DFT results

At the Stillinger-Weber (force field) level, Cd4SSeTe2 in Pm shows a minimum optical phonon frequency ω_min at the Γ point (imaginary modes negative) of 60.16 1/cm.
At the GGA-PBEsol level, aktashite (Cu₆Hg₃As₄S₁₂) (+3% [0001] uniaxial strain, lateral dimensions fixed) shows a minimum optical phonon frequency ω_min at the Γ point (imaginary modes negative) of 36.99 1/cm.
At the PET-MAD-S 1.6 (machine-learned potential) level, thallium lead iodide in Pm3̄m (under an applied pressure of 4 GPa) shows a minimum optical phonon frequency ω_min at the Γ point (imaginary modes negative) of -42.43 1/cm.
At the r²SCAN level, Ga₃AsSb₂ in Imm2 shows a minimum optical phonon frequency ω_min at the Γ point (imaginary modes negative) of 64.49 1/cm.
At the Tersoff (force field) level, GeSi3 in P3m1 (-1.6% uniaxial strain along [0001]) shows a minimum optical phonon frequency ω_min at the Γ point (imaginary modes negative) of 140.3 1/cm.
According to SevenNet-l3i5 (machine-learned potential), RuVO₄ in P4̄2₁m (remark: doubtful: it relaxed to a cell whose proportions differ from the given one's by over 8%) has a minimum optical phonon frequency ω_min at the Γ point (imaginary modes negative) of 119.5 1/cm.
According to revPBE, CaBe₂CS in P3m1 ((0001) biaxial strain, ε = +3.6%) has a minimum optical phonon frequency ω_min at the Γ point (imaginary modes negative) of 158.8 1/cm.
According to GGA-PBEsol, a 2D form of arsenic trioxide has a minimum optical phonon frequency ω_min at the Γ point (imaginary modes negative) of 56.20 1/cm.
According to GGA-PBEsol, vacancy-ordered double perovskite cesium tellurium chloride ((001) biaxial strain, ε = +2%) has a minimum optical phonon frequency ω_min at the Γ point (imaginary modes negative) of 33.01 1/cm, a direction-averaged optical dielectric constant of 3.326, an isotropically averaged refractive index n(λ → ∞) of 1.824 and a Δn (n_e − n_o) of 0.000.
According to PET-MAD-S 1.6 (machine-learned potential), HfWCSi in R3m has a minimum optical phonon frequency ω_min at the Γ point (imaginary modes negative) of 120.9 1/cm.
At the r2SCAN+D3(BJ) level, Ga₂TeSe in R3m shows a minimum optical phonon frequency ω_min at the Γ point (imaginary modes negative) of 57.23 1/cm.
At the GGA-PBE level, InScAl2O6 in P21/c (-0.5% biaxial strain in the (001) plane) shows a minimum optical phonon frequency ω_min at the Γ point (imaginary modes negative) of -88.34 1/cm.